When the Mn_Cu-N_i pair in Cu (Fm-3m, cubic) (108-site supercell, pair separation 4.05 Å, 1 common host neighbor, N coordinated by 6 Cu) is calculated with r2SCAN meta-GGA, the shortest N-Cu distance is 1.91 Å.